Task: estimate the PET-OMat-S (machine-learned potential) result for rhombohedral SnGe4SiN8 (R3m, #160).
Answer: enthalpy of formation -0.03 eV per atom

Q: What does r2SCAN+rVV10 give for monoclinic NaLi2V3O6 (Cm, #8)?
A: The enthalpy of formation is -2.52 eV per atom.

Task: estimate the AM05 result for monoclinic Ga5AlNP5 (Cm, #8) (remark: doubtful: it includes the strain energy of another functional's geometry).
Answer: enthalpy of formation -0.35 eV per atom

Q: What does GGA-PBEsol give for Ti2SiO (R3m)?
A: The enthalpy of formation is -1.49 eV per atom.

Task: estimate the MS0 result for monoclinic Ba3SrPb2S8 (C2, #5).
Answer: enthalpy of formation -1.42 eV per atom

Task: estimate the WC result for tetragonal LaCo2Ag (P4/mmm, #123) (remark: doubtful: it includes the strain energy of another functional's geometry).
Answer: enthalpy of formation 0.35 eV per atom

Task: estimate the BEEF-vdW result for rhombohedral Cs2Rb2BeAsP (R3m, #160).
Answer: enthalpy of formation -0.39 eV per atom

Task: estimate the r²SCAN result for monoclinic Sc2Sn2O7 (C2/m, #12).
Answer: enthalpy of formation -2.61 eV per atom

Task: estimate the DFT-LDA result for NbSi2C3 (I-4m2).
Answer: enthalpy of formation 0.10 eV per atom

Q: What does MACE-MPA-0 (machine-learned potential) give for tetragonal SrCoRuGe2 (I-4m2, #119)?
A: The enthalpy of formation is -0.48 eV per atom.

Task: estimate the GGA-PBEsol result for tetragonal TiAgZnIn (P4mm, #99).
Answer: enthalpy of formation -0.14 eV per atom

Task: estimate the r²SCAN result for Sc6Cr2InS3 (C2/m) (remark: not the ground state).
Answer: enthalpy of formation -1.00 eV per atom